First-principles data

PET-OMAD-S+D3(BJ) (machine-learned potential) run on zinc-blende InSb [F-43m], +1% biaxial strain in the (001) plane finished: mean lattice thermal conductivity at 300 K = 13.23 W/(m K), lattice thermal conductivity across the c axis at 300 K = 13.28 W/(m K), lattice thermal conductivity along the c axis at 300 K = 13.15 W/(m K), mean lattice thermal conductivity at 300 K with a single isotope of each element = 13.32 W/(m K) [measured: unstrained InSb (cubic, F-43m): thermal conductivity = 0.17 W/(cm K) (300 K); unstrained InSb (zincblende, F-43m): thermal conductivity = 18 W/(m K) (298 K), thermal conductivity = 17 W/(m K) (298 K)]
r2SCAN meta-GGA run on NbCrCo [Imma], at 6 GPa finished: density of states within about 0.2 eV of the Fermi level = 1.221 states/eV per atom
r2SCAN meta-GGA run on Ta3HfC4 [Pmmm] finished: formation energy = -0.9 eV/atom
r2SCAN meta-GGA run on BaPbSe2 [R-3m] finished: calculated smallest direct gap = 1.982 eV
GGA-PBEsol run on LuNbO4 [P2/c] finished: volume = 12 Å³/atom
r2SCAN meta-GGA run on ScAgCuSn [F-43m] finished: density = 7.790 g/cm³, mean distance to the nearest neighbour = 2.852 Å, lattice constant a = 6.586 Å, mean distance from the Sn site to its 8 nearest neighbours = 2.852 Å
r2SCAN meta-GGA run on La2O [P6_3mc] finished: formation energy = -1.9 eV/atom
AM05+SOC run on Sr2ThLi2S5 [C2/m] finished: calculated smallest direct gap = 1.831 eV
GGA-PBEsol run on NiSnSb [R-3m] finished: resistivity times mean free path, ρλ (in the basal plane) = 12.25 10⁻¹⁶ Ω m², resistivity times mean free path, ρλ (along c) = 9.967 10⁻¹⁶ Ω m², Poisson's ratio (Hill average) = 0.414, longitudinal speed of sound in a polycrystal = 3.832 km/s, transverse speed of sound in a polycrystal = 1.468 km/s, elastic Debye temperature = 181.3 K
HSE06 hybrid DFT run on AgScGa [P6_3/mmc] finished: calculated band gap = 0.0 eV
PBEsol+D3(BJ) run on Mg2BeTe3 [Cc] finished: volume = 28 Å³/atom
GGA-PBEsol run on In2SbSe [P4/mmm] finished: elastic constant C33 = 130.3 GPa, elastic constant C44 = 22.86 GPa, Poisson's ratio (Hill average) = 0.296, longitudinal speed of sound in a polycrystal = 3.739 km/s, transverse speed of sound in a polycrystal = 2.012 km/s, elastic Debye temperature = 226.1 K
r2SCAN meta-GGA run on Ca2VO4 [I4/mmm], on the lattice of Sr2VO4 finished: lowest optical phonon at the zone centre (negative if imaginary) = 70.28 cm⁻¹
DFT-LDA run on ZrNi2Ag3 [P6/mmm], on the lattice of ZrNi2Zn3 finished: density of states within about 0.2 eV of the Fermi level = 0.562 states/eV per atom, largest spin moment on one atom = 0.000 μB
TPSS run on CaF2-type NiSi2, +1.5% biaxial strain in the (110) plane finished: density of states within about 0.2 eV of the Fermi level = 0.311 states/eV per atom, mean Fermi velocity = 6.410 10⁵ m/s, energy relative to the unstrained cell = 3.997 meV/atom, mean in-plane stress, positive in tension = 3.334 GPa
MACE-MPA-0 (machine-learned potential) run on HfCrSi2C4 [P3m1] (remark: without LO-TO splitting) finished: highest zone-center phonon = 645 cm-1
optB86b-vdW run on Zr8AgAuIn2 [C2/m], +1% biaxial strain in the (001) plane finished: density of states within about 0.4 eV of the Fermi level = 0.980 states/eV per atom
HSE06 hybrid DFT run on MgZr2Al [P4/mmm] (remark: doubtful: it includes the strain energy of another functional's geometry) finished: formation energy = -0.2 eV/atom
DFT-LDA run on KCdP [P6_3/mmc] finished: lowest optical phonon at the zone centre (negative if imaginary) = 50.98 cm⁻¹
HISS+SOC run on ZrS2 [Pca21] finished: calculated band gap = 2.1 eV [measured: ZrS2 (P-3m1): band gap = 1.68 eV (n-type)]
PET-OMAD-S (machine-learned potential) run on ordered Mg0.5Cd0.5S0.5Se0.5 [Pmm2], at 0.5 GPa finished: volume = 25 Å³/atom
HSE06 hybrid DFT run on Bi2O2S [P-3m1], +1% biaxial strain in the (0001) plane finished: lattice constant a = 3.993 Å, lattice constant c = 6.701 Å, density = 8.651 g/cm³, mean distance to the nearest neighbour = 2.428 Å, shortest distance from Bi to its first shell of neighbours = 2.293 Å, longest distance from Bi to its first shell of neighbours = 2.401 Å
HSE06 hybrid DFT run on ZrGeO4 [Cmmm], -0.75% biaxial strain in the (001) plane finished: lattice constant a = 6.456 Å, lattice constant b = 6.614 Å, lattice constant c = 3.075 Å, density = 5.763 g/cm³, mean distance to the nearest neighbour = 1.926 Å, shortest distance from O to its first shell of neighbours = 1.862 Å
r²SCAN-L run on ScNb2Mn3 [P4/mmm], at 2 GPa (remark: doubtful: the cells may be in different spin or electronic states, so their differences needn't come from the stated change) finished: magnetic moment = 0.2 μB/atom